SevenNet-0 (machine-learned potential) predicts that Rb₂CdF₄ (I4/mmm) ((001) in-plane biaxial strain of +1.6%) has a mean atomic volume of 20.9 A^3/atom. r2SCAN+D4 gives In5P4Sb (I-4) a mean atomic volume of 27.1 A^3/atom.